{"compound": "Zn2SeTe", "space_group": "P3m1", "system": "+2% biaxial strain in the (10-10) plane, other dimensions held", "method": "DFT-PBE", "strain-induced change in total energy [meV atom⁻¹]": 6.718, "avg. in-plane stress (+ = tension) [GPa]": 2.105}
{"compound": "tetragonal In2CaSi2", "space_group": "P4mm, No. 99", "system": "under biaxial strain of -1% in the (001) plane", "method": "PET-MAD-S 1.6 (machine-learned potential)", "strain-induced change in total energy [meV atom⁻¹]": 1.500, "avg. in-plane stress (+ = tension) [GPa]": -0.876}
{"compound": "wadsleyite (Mg2SiO4)", "space_group": "Imma, No. 74", "system": "uniaxially strained by +1% along [001], zero transverse strain", "method": "DFT-PBEsol", "strain-induced change in total energy [meV atom⁻¹]": 0.623, "longitudinal stress in uniaxial tension (+) or compression (−) [GPa]": 2.498}
{"compound": "orthorhombic VAsO5", "space_group": "Pmn21, No. 31", "system": "under biaxial strain of -0.75% in the (001) plane", "method": "PET-OMat-S+D3(BJ) (machine-learned potential)", "strain-induced change in total energy [meV atom⁻¹]": 0.348, "avg. in-plane stress (+ = tension) [GPa]": -0.591}